β-Si3N4, Au_i, charge 0, spin 1/2, about C3h symmetry, nucleus: N with 3 Si at 1.73 to 1.74 Å, 5.42 Å from the atom with the most spin, mean of 6 alike
functional: r2SCAN on HSE06 geometries
remark: in a test radical the isotropic part was over 25% off the all-electron value
isotropic ¹⁴N hyperfine coupling a: 0.97 MHz
axial ¹⁴N hyperfine coupling b (A∥ = a + 2b): 0.14 MHz

gaseous PtBr(CO)⁺, singlet, cation of: bromo(carbonyl)platinum
functional: ωB97X-D3(BJ)
harmonic wavenumber (mode 1 of 6 in ascending order): 83 cm-1
harmonic wavenumber (mode 2 of 6 in ascending order): 297 cm-1
harmonic wavenumber (mode 3 of 6 in ascending order): 409 cm-1
harmonic wavenumber (mode 4 of 6 in ascending order): 427 cm-1
harmonic wavenumber (mode 5 of 6 in ascending order): 510 cm-1
harmonic wavenumber (mode 6 of 6 in ascending order): 2316 cm-1

Zn+Ti co-substituted rocksalt AlN (cation-site fractions: 4.17% Zn, 4.17% Ti), stress-free, Al44Zn2Ti2N48 SQS supercell, one configuration
functional: HSE06 on r2SCAN+rVV10 geometries
remark: this method missed its lab check
theoretical band gap (counting any defect levels): 2.91 eV

the gas-phase dissociation BCl3(PMe3) → BCl2(PMe3) + Cl
functional: B2GP-PLYP-D3(BJ)//ωB97X-D3(BJ)
remark: not checked against measurements
bond dissociation energy at 0 K: 4.64 eV

Bi2Ge3Te6 [R3m], geometry optimized at the r²SCAN level
functional: HSE06 + Boltzmann transport with a constant mean free path
remark: the same calculation in r2SCAN missed its lab check; without dispersion, so weakly bound layers or chains may lie too far apart; its Fermi surface is small, so slight doping could change this greatly; it has a gap, or nearly one, in some functional, so may be no metal; this method found a gap on its coarse mesh, which may be false; a component's sign depends on the scattering that is assumed
ordinary weak-field Hall coefficient at 295 K (negative if electron-like) (field along a): -839 ×10⁻¹⁰ m³/C
ordinary weak-field Hall coefficient at 295 K (negative if electron-like) (field along c): -24.8 ×10⁻¹⁰ m³/C
ordinary weak-field Hall coefficient at 295 K (negative if electron-like) (averaged over directions): -568 ×10⁻¹⁰ m³/C

gas-phase dissociation TiCl3(NHtBu) → TiCl3 + NHtBu
functional: PBE0-D3(BJ)//ωB97X-D3(BJ)
remark: not checked against measurements
bond dissociation energy at 0 K: 3.25 eV

non-crystalline In–Ga–Zn oxide with [In]:[Ga]:[Zn] = 1:3:2, In atom (with a share of the trapped electrons; neighbours O at 2.13, 2.17 and 2.17 Å; nearest metal Ga at 2.63 Å; 3.52 Å from the defect) at interstitial H (charge -1; as a hydroxyl; nearest metals Zn at 2.6 Å, Ga at 2.6 Å, Ga at 2.7 Å, In at 3.3 Å and In at 3.3 Å)
functional: LAK ΔSCF on r2SCAN geometries
remark: not checked against measurements; a learned potential made the glass; metals trap two of the electrons, and in HSE06 such forms are almost never as stable as charge +1; without the cell's charged background, about 0.2 eV higher per unit of positive charge
core-level In 3d binding-energy shift (relative to its element's mean in the defect-free film): -0.51 eV

fcc Cu(111) with 7.9 O atoms per nm², deposited at random and annealed, mean of 2 samples, 89 Å² surface cell
functional: r2SCAN + Boltzmann transport
remark: this method missed its lab check
diffuseness 1 - p of electron scattering (share of drift momentum lost, 0 if specular): 0.743
added resistivity times thickness per surface of a thick film: 8.66 μΩ cm nm

adsorbed Cu cluster of size n = 6 on Ta(110), best structure from the search, no reaction with the substrate
functional: DFT-PBEsol
remark: the same calculation in r2SCAN+rVV10 missed its lab check
binding energy per atom against isolated adatoms (positive if bound): 0.15 eV
energy to detach one atom as an isolated adatom: 0.23 eV
energy per atom relative to the bulk metal: -0.06 eV
binding energy per atom against free atoms (positive if bound): 4.14 eV
energy to split into adsorbed clusters of 4 and 2 atoms: 0.29 eV
energy to split into adsorbed clusters of 3 and 3 atoms: 0.27 eV

gas-phase dissociation AlBr3(CO)⁻ → AlBr2(CO)⁻ (as loosely held pieces) + Br
functional: ωB97M-V//ωB97X-D3(BJ)
remark: not checked against measurements
dissociation energy at 0 K: 3.59 eV

single gas-phase pair of neutral Li and Sb atoms, lowest state found, referenced to the free atoms
functional: scalar-relativistic Hartree-Fock
remark: not checked against measurements
interaction energy (0.35 Å apart): 897.1 eV
interaction energy (0.4 Å apart): 640.3 eV
interaction energy (0.45 Å apart): 473.5 eV
interaction energy (0.5 Å apart): 361.0 eV
interaction energy (0.6 Å apart): 221.4 eV
interaction energy (0.7 Å apart): 137.6 eV

Cu2O(100) with 5.6 bridging OH per nm² (a model of copper's native oxide), carrying the product of O-H* + RuO4 → O-RuO3(OH)*, reaction RuO3(OH)* + H2 → (RuO3(OH)·H2)* (with its H-H bond parted), A = 1.43 nm² per cell
functional: r2SCAN+rVV10
remark: the precursor's own reaction is doubtful
length of the new H-O bond in the product (shorter of two): 0.96 Å
length of the new H-O bond in the product (longer of two): 0.97 Å

aqueous cleavage of the Si-O bond of Si(OH)2-O in the ring Si(OH)2O(SiH2O)4 (a cluster model of SiO2) by water (helped by H3PO4), 1 M etchant, 3 more waters treated explicitly, associative channel
functional: LC-ωPBE-D3(BJ)/SMD//B3LYP-D4
remark: this method missed its lab check; in ωB97M-V/SMD it lies below a neighboring minimum, so is no barrier from that side
Gibbs energy of the second transition state relative to the separated reactants (H transfer, 25 °C): 79.0 kJ/mol

Al2O3 in the amorphous state, reaction Al-O + NH3 → Al-NH2 + H-O of one molecule with one Al-O bond, one bond chosen for a low-lying TS, d(Al–O) = 1.88 Å, ∠Al–O–Al = 94° and 131° from this bond, 5 O on the attacked Al, 3 Al on the leaving O
functional: PBE0-D3(BJ) on r2SCAN+rVV10 geometries
remark: the same calculation in r2SCAN+rVV10 missed its lab check on reaction energies; a learned potential made the glass; other bonds change too; the search is unsure in glasses with a metal; the attacked bond doesn't fully break
reaction energy (from the free gas and the empty glass, negative if favourable): 0.03 eV

gas-phase reaction GaEt3 → GaEt2 + Et
functional: a collision-limit estimate on PBE0-D3(BJ)
remark: not checked against measurements
log10 of an upper bound on the high-pressure rate constant in s⁻¹ (200 °C): -10.9
log10 of an upper bound on the high-pressure rate constant in s⁻¹ (300 °C): -5.5
log10 of an upper bound on the high-pressure rate constant in s⁻¹ (400 °C): -1.7

Rh atom occupying an W site in amorphous W50Si20N30, arithmetic mean over sites
functional: DFT-r2SCAN
remark: a learned potential made the glass
Bader charge of Rh: -0.26 e
Bader volume of Rh: 16.2 Å³
magnetic moment of Rh: 0.0 μB
distance from Rh to its nearest atom: 2.04 Å

gaseous InClBr⁻, singlet, anion of: bromochloroindium
functional: ωB97X-D3(BJ)
harmonic wavenumber (mode 1 of 3 in ascending order): 76 cm-1
harmonic wavenumber (mode 2 of 3 in ascending order): 172 cm-1
harmonic wavenumber (mode 3 of 3 in ascending order): 246 cm-1

ZB InP, Ca_In, net charge -1 per defect, number density 1 x 10^20/cm^3, scattering by free charge carriers excluded
functional: HSE06 (partly with r2SCAN force constants) + T-matrix and Boltzmann transport
remark: the same calculation in r2SCAN missed its lab check on dopants that give free carriers; the defect's scattering is probably a little low
lattice thermal conductivity at 300 K (with only the defect's force-constant change): 26.5 W/(m K)

gas-phase reaction Ti(MeCp)(OtBu)3 → Ti(MeCp)(OH)(OtBu)2 + Me2C=CH2
functional: ωB97M(2)//PBE0-D3(BJ)
remark: not checked against measurements
reaction enthalpy at 298 K: 81.0 kJ/mol

MgAl2O4 spinel, Ge_Al
functional: DFT-HSE06
distance from the Ge atom to its nearest neighbour, O (charge +1): 1.89 Å
displacement of the Ge atom from the lattice site (charge +1): 0.00 Å
distance from the Ge atom to its nearest neighbour, O (charge -1): 2.19 Å
displacement of the Ge atom from the lattice site (charge -1): 0.01 Å

the gas-phase dissociative ionization e⁻ + AlS → Al + S⁺ + 2 e⁻
functional: B2GP-PLYP-D3(BJ)//ωB97X-D3(BJ)
remark: not checked against measurements
thermochemical threshold energy at 0 K: 14.40 eV

NiAl (CsCl structure) Σ3 (112)[1-10] STGB containing Cu substituted for Al, solute coverage 1.24 atoms/nm²
functional: DFT-r2SCAN
remark: not checked against measurements
segregation energy from the same sort of site in bulk NiAl (negative if bound) (most stable site): -0.35 eV

AlClI3 adsorbed on the (110) facet of Al3Ta with Al as the terminating layer
functional: rev-vdW-DF2
remark: this method missed its lab check; a bond is so stretched that an adsorbate may be little more than its pieces
formation energy (against Al(s), HCl(g), HI(g) and H2(g)): -6.42 eV

amorphous InGaZnO4 of low density (5.24 g/cm³), O atom (bonded to 2 In and 2 Zn; 3.73 Å from the defect) at interstitial H (charge -1; as a hydroxyl; nearest metals In at 2.6 Å, In at 2.6 Å, Ga at 2.7 Å, Ga at 2.8 Å and In at 2.8 Å)
functional: LAK on r2SCAN geometries
remark: such values missed their lab check; a learned potential made the glass; metals trap two of the electrons, and in HSE06 such forms are almost never as stable as charge +1; the sign means little, as η is near 1
quadrupole coupling C_Q of ¹⁷O: 3.10 MHz

amorphous In-Zn mixed oxide with a molar In-to-Zn ratio of 1:1, O atom (neighbours Zn at 1.92 Å (which has 4 O), In at 2.15 Å (5 O), In at 2.39 Å (6 O), In at 2.41 Å (6 O)), quenched, defect-free, sample ID 4
functional: HSE06 ΔSCF on r2SCAN geometries
remark: not checked against measurements; a learned potential made the glass
core-level O 1s binding-energy shift (relative to its element's mean in the defect-free film): -0.39 eV

zinc-blende GaAs, Mn_Ga, overall spin moment 4 μB when the defect charge is 0, 5 μB when it is -1
functional: DD-r2SCAN
remark: depends on the cell's size; such values missed their lab check
relaxation energy (charge 0, from the geometry of charge -1): 0.04 eV
Huang Rhys factor (charge 0, from the geometry of charge -1): 2.3
effective phonon energy (charge 0, along the 0/-1 configuration coordinate): 14 meV
relaxation energy (charge -1, from the geometry of charge 0): 0.05 eV
Huang Rhys factor (charge -1, from the geometry of charge 0): 2.5
effective phonon energy (charge -1, along the 0/-1 configuration coordinate): 16 meV

HfCuGe2 [P4/nmm], geometry optimized at the r²SCAN level
functional: HSE06 + Boltzmann transport with a constant mean free path
remark: the same calculation in r2SCAN missed its lab check
apparent carrier density from the size of the mean Hall coefficient at 295 K: 1.49 ×10²² cm⁻³
Hall mobility at 295 K per nm of mean free path: 3.06 cm²/(V s)

amorphous HfO2 surface bearing 6.7 OH groups per nm², tricarbonyl(trimethylenemethane)ruthenium adsorbed on a full inhibitor layer of acetylacetone (enol) (bound by Hacac + OH* → C5H7O2* + H2O; 3.3 per nm²), less one molecule per cell,, A = 1.19 nm² per cell
functional: ωB97M-V//r2SCAN+rVV10
remark: not checked against measurements; one patch of a glass that a learned potential made
molecular adsorption energy (negative if bound): -0.58 eV

TiO2 (rutile), (100) film clamped to the lattice of RuO2, space group Pnn2, the ideal rutile cell's axes
functional: PBEsol on r2SCAN+rVV10 geometries
remark: this method missed its lab check
optical permittivity along a: 7.57
optical permittivity along b: 7.38
optical permittivity along c: 7.87

HF-induced splitting of Si(OSiH3)F2-OSiH3 (SiO2 model cluster) at its Si–O bond under aqueous conditions, no further explicit waters, etchant at 1 mol/L, associative path
functional: DLPNO-CCSD(T)/CBS//B3LYP-D4 plus ωB97M-V/SMD solvation
remark: this method missed its lab check
Gibbs energy barrier at 25 °C (largest rise from the reactants or any minimum reached first): 120.8 kJ/mol
log10 of the Eyring rate per bond in s⁻¹ (25 °C, 1 mol/L of etchant): -8.4

reaction Ti(NH2)CpCl* → Ti(NH2)(Cp)* + Cl* on N/Ti-terminated TiN(100)
functional: optB88-vdW//rev-vdW-DF2
remark: the same calculation in rev-vdW-DF2 missed its lab check
activation barrier from the adsorbed reactant: 0.80 eV

single gas-phase pair of neutral K and Os atoms, lowest-lying state found, unrestricted orbitals
functional: scalar-relativistic r2SCAN
net number of unpaired spins (0.7 Å apart): 1
net number of unpaired spins (0.8 Å apart): 1
net number of unpaired spins (0.9 Å apart): 1
net number of unpaired spins (1 Å apart): 1
net number of unpaired spins (1.1 Å apart): 1
net number of unpaired spins (1.2 Å apart): 1